YTlSe2 (R-3m): theory against experiment

### Lattice constant a
| source | value | notes |
|---|---|---|
| DFT (PBEsol) | 4.106 Å | calculated |
| r2SCAN meta-GGA | 4.17 Å | calculated |
| measured | 4.2 Å | α-NaFeO2 type |

### Lattice constant c
| source | value | notes |
|---|---|---|
| r2SCAN meta-GGA | 23.23 Å | calculated |
| DFT (PBEsol) | 22.83 Å | calculated |
| measured | 23.26 Å | α-NaFeO2 type |